Compound & Case & Theory & Remark & Result \\
\hline
single gas-phase pair of neutral B and Ti atoms & collision treated classically, repulsive wall only, lowest state found, as a function of relative translational energy & scalar-relativistic ωB97M-V & not checked against measurements & momentum-transfer cross section (at 100 eV) 1.84 Å²; momentum-transfer cross section (at 300 eV) 1.02 Å²; momentum-transfer cross section (at 1000 eV) 0.419 Å²; momentum-transfer cross section (at 3000 eV) 0.163 Å² \\
an isolated pair of neutral N and Ga atoms & lowest electronic state found, classical scattering by the repulsive part of the potential, by centre-of-mass energy & scalar-relativistic ωB97M-V & not checked against measurements & momentum-transfer cross section (at 100 eV) 2.19 Å²; momentum-transfer cross section (at 300 eV) 1.23 Å²; momentum-transfer cross section (at 1000 eV) 0.591 Å²; momentum-transfer cross section (at 3000 eV) 0.258 Å² \\
single gas-phase pair of neutral Si and Tc atoms & collision treated classically, repulsive wall only, lowest state found, as a function of relative translational energy & scalar-relativistic LDA & not checked against measurements & momentum-transfer cross section (at 100 eV) 3.61 Å²; momentum-transfer cross section (at 300 eV) 2.22 Å²; momentum-transfer cross section (at 1000 eV) 1.10 Å²; momentum-transfer cross section (at 3000 eV) 0.530 Å² \\
single gas-phase pair of neutral He and Pt atoms & collision treated classically, repulsive wall only, lowest state found, as a function of relative translational energy & scalar-relativistic r2SCAN & not checked against measurements & momentum-transfer cross section (at 100 eV) 1.66 Å²; momentum-transfer cross section (at 300 eV) 0.908 Å²; momentum-transfer cross section (at 1000 eV) 0.401 Å²; momentum-transfer cross section (at 3000 eV) 0.161 Å² \\
single gas-phase pair of neutral F and Tc atoms & collision treated classically, repulsive wall only, lowest state found, as a function of relative translational energy & scalar-relativistic r2SCAN & not checked against measurements & momentum-transfer cross section (at 100 eV) 2.67 Å²; momentum-transfer cross section (at 300 eV) 1.63 Å²; momentum-transfer cross section (at 1000 eV) 0.855 Å²; momentum-transfer cross section (at 3000 eV) 0.393 Å² \\
an isolated pair of neutral Zn and Ta atoms & lowest electronic state found, classical scattering by the repulsive part of the potential, by centre-of-mass energy & scalar-relativistic MP2 & not checked against measurements & momentum-transfer cross section (at 100 eV) 4.30 Å²; momentum-transfer cross section (at 300 eV) 2.76 Å² \\
single gas-phase pair of neutral Be and Rh atoms & collision treated classically, repulsive wall only, lowest state found, as a function of relative translational energy & scalar-relativistic ωB97M-V & not checked against measurements & momentum-transfer cross section (at 100 eV) 2.13 Å²; momentum-transfer cross section (at 300 eV) 1.19 Å²; momentum-transfer cross section (at 1000 eV) 0.537 Å²; momentum-transfer cross section (at 3000 eV) 0.226 Å² \\
an isolated pair of neutral S and Ir atoms & lowest electronic state found, classical scattering by the repulsive part of the potential, by centre-of-mass energy & scalar-relativistic PBE0 & not checked against measurements & momentum-transfer cross section (at 100 eV) 3.93 Å²; momentum-transfer cross section (at 300 eV) 2.54 Å²; momentum-transfer cross section (at 1000 eV) 1.37 Å²; momentum-transfer cross section (at 3000 eV) 0.704 Å² \\
an isolated pair of neutral Ne and K atoms & lowest electronic state found, classical scattering by the repulsive part of the potential, by centre-of-mass energy & scalar-relativistic ωB97M-V & not checked against measurements & momentum-transfer cross section (at 100 eV) 2.61 Å²; momentum-transfer cross section (at 300 eV) 1.38 Å²; momentum-transfer cross section (at 1000 eV) 0.643 Å²; momentum-transfer cross section (at 3000 eV) 0.257 Å² \\
single gas-phase pair of neutral Ga and Hg atoms & collision treated classically, repulsive wall only, lowest state found, as a function of relative translational energy & scalar-relativistic LDA & not checked against measurements & momentum-transfer cross section (at 100 eV) 4.78 Å²; momentum-transfer cross section (at 300 eV) 3.11 Å²; momentum-transfer cross section (at 1000 eV) 1.74 Å²; momentum-transfer cross section (at 3000 eV) 0.970 Å² \\
single gas-phase pair of neutral Ge and In atoms & collision treated classically, repulsive wall only, lowest state found, as a function of relative translational energy & scalar-relativistic LDA & not checked against measurements; the basis may hold a barely bound electron too tightly & momentum-transfer cross section (at 3000 eV) 0.843 Å² \\
single gas-phase pair of neutral Ar and Zn atoms & collision treated classically, repulsive wall only, lowest state found, as a function of relative translational energy & scalar-relativistic ωB97M-V & not checked against measurements & momentum-transfer cross section (at 100 eV) 3.38 Å²; momentum-transfer cross section (at 300 eV) 1.94 Å²; momentum-transfer cross section (at 1000 eV) 1.01 Å²; momentum-transfer cross section (at 3000 eV) 0.488 Å² \\
single gas-phase pair of neutral Pb and Bi atoms & collision treated classically, repulsive wall only, lowest state found, as a function of relative translational energy & scalar-relativistic CCSD(T) & not checked against measurements & momentum-transfer cross section (at 100 eV) 6.45 Å²; momentum-transfer cross section (at 300 eV) 4.34 Å² \\
single gas-phase pair of neutral Mg and Cd atoms & collision treated classically, repulsive wall only, lowest state found, as a function of relative translational energy & scalar-relativistic ωB97M-V & not checked against measurements & momentum-transfer cross section (at 100 eV) 3.71 Å²; momentum-transfer cross section (at 300 eV) 2.22 Å²; momentum-transfer cross section (at 1000 eV) 1.09 Å²; momentum-transfer cross section (at 3000 eV) 0.517 Å² \\
single gas-phase pair of neutral Sc and Te atoms & collision treated classically, repulsive wall only, lowest state found, as a function of relative translational energy & scalar-relativistic Hartree-Fock & not checked against measurements & momentum-transfer cross section (at 100 eV) 5.00 Å²; momentum-transfer cross section (at 300 eV) 2.95 Å²; momentum-transfer cross section (at 1000 eV) 1.47 Å²; momentum-transfer cross section (at 3000 eV) 0.739 Å² \\
an isolated pair of neutral B and Sr atoms & lowest electronic state found, classical scattering by the repulsive part of the potential, by centre-of-mass energy & scalar-relativistic Hartree-Fock & not checked against measurements & momentum-transfer cross section (at 100 eV) 2.58 Å²; momentum-transfer cross section (at 300 eV) 1.37 Å²; momentum-transfer cross section (at 1000 eV) 0.594 Å²; momentum-transfer cross section (at 3000 eV) 0.243 Å² \\